Crystal & Space group & Case & Functional & Energy relative to the unstrained cell [meV/atom] & Mean in-plane stress, positive in tension [GPa] \\
\hline
Ga$_2$Se$_3$ & I4$_1$md, No. 109 & +2.4% biaxial strain in the (001) plane, other dimensions held & PBEsol+D3(BJ) & 7.132 & 1.809 \\